DFT results

Formula	Symmetry	Theory	Mean ε2 over 800–2500 nm (interband only, no Drude term)
La4BiTe3	I4/mmm, tetragonal	r2SCAN+rVV10	2.1
La4RhTe2Se	P2/m, monoclinic	r2SCAN+rVV10	12
Ba2RhAu	Amm2, orthorhombic	r2SCAN meta-GGA	26
YAgAl3	I-4m2, tetragonal	r2SCAN meta-GGA	26
Sc2Pd4GeSi	Amm2, orthorhombic	r2SCAN meta-GGA	28
LaCu3Al2	Cmcm, orthorhombic	r2SCAN meta-GGA	37
ScNi2Ge2	P4/nmm, tetragonal	r2SCAN meta-GGA	26
TiPd12In3	P4/mmm, tetragonal	r2SCAN meta-GGA	40
NdPtSb	P63mc, hexagonal	r2SCAN meta-GGA	19
Y3Au4	R-3	r2SCAN meta-GGA	55
alpha-dysprosium	-	r2SCAN meta-GGA	25
LaYAg2Sn2	P3m1, trigonal	r2SCAN meta-GGA	16
CsTlPb	Cm, monoclinic	r2SCAN meta-GGA	5.2
Sc2Ir5SiB2	P4/mbm	r2SCAN meta-GGA	19
Pd6Zn5As	Immm, orthorhombic	r2SCAN meta-GGA	52
Mg6Ir11B6	Pmmm, orthorhombic	r2SCAN meta-GGA	23
La6Pt2AsSe3	C2/m, monoclinic	r2SCAN+rVV10	20
La4Bi2N2S	C2/m, monoclinic	r2SCAN+rVV10	3.3
Y2TaNi9	P4/mmm, tetragonal	r2SCAN meta-GGA	20
HfZrO	P21/c, monoclinic	r2SCAN meta-GGA	25
La4CuGe8	Pmm2, orthorhombic	r2SCAN meta-GGA	29
RuPd8	I4/mmm, tetragonal	r2SCAN meta-GGA	57
titanium monosilicide	Cmcm, orthorhombic	r2SCAN meta-GGA	39
V5Mn3	P4/mmm, tetragonal	r2SCAN meta-GGA	45